Simulation summary

* InAlO3 in R3m, -3.6% biaxial strain in the (11-20) plane: r²SCAN0 calculated band gap 5.16 eV
* AuGeAs in R3m: DFT (r2SCAN) calculated band gap 0.74 eV
* ordered ScAl0.25Ga0.75 in Cm, under an applied pressure of 10 GPa: DFT (PBEsol) (remark: without LO-TO splitting) top optical phonon 381 cm-1
* MgPb3SeSTe2 in Pm: DFT (PBEsol) (remark: without LO-TO splitting) top optical phonon 265 cm-1
* BaZnO2 (barium zinc oxide) in Cmcm, biaxially strained by -1% in the (010) plane: DFT (r2SCAN) longest distance from Zn to its first shell of neighbours 1.999 Å, strain normal to the (010) plane 0.748 %
* Ag-Cu compound Ag3Cu in P63/mmc: SOGGA energy of formation 0.08 eV/atom
* Bi3S3Te2 in I4/mmm: rVV10 energy of formation -0.13 eV/atom
* ordered Mg0.75Hg0.25Se in R-3m: DFT (r2SCAN) mean electron mass 0.28 m_e
* Sc-Co-Ru-Ni compound Sc3CoRuNi in I4/mmm: SevenNet-l3i5 (machine-learned potential) volume 16.0 Å³/atom
* V-Ni-Ga compound VNi2Ga3 in P4/mmm: DFT (r2SCAN) volume 12.5 Å³/atom
* SnSTe in C2/m, (100) biaxial strain, ε∥ = +1.6%, ε⊥ = 0: hybrid DFT (HSE06) calculated band gap 0.00 eV
* NbIrAgAl in F-43m: DFT (PBEsol) volume 15.7 Å³/atom
* Sr-Mg-Zr-Pt compound SrMgZrPt2 in I-4m2: hybrid DFT (HSE06) bulk modulus 87 GPa
* LaTlO3 (lanthanum thallium oxide) in P63/mmc: GAM mean electron mass 0.39 m_e
* V3B4 in Immm, +2% uniaxial strain along [100]: DFT (r2SCAN) density of states within about 0.2 eV of the Fermi level 0.384 states/eV per atom, energy relative to the unstrained cell 6.320 meV/atom, uniaxial stress, positive in tension 11.91 GPa
* SrLaPt2Ge6 (strontium lanthanum platinum germanide) in Amm2: hybrid DFT (HSE06) density of states within about 0.2 eV of the Fermi level 0.266 states/eV per atom